r2SCAN+rVV10 predicts that bismuth sulphide (R3̄m, #166) has a bulk modulus K of 35 GPa. Experiment gives Bi2S3 (Pnma) a bulk modulus of 36.6 GPa.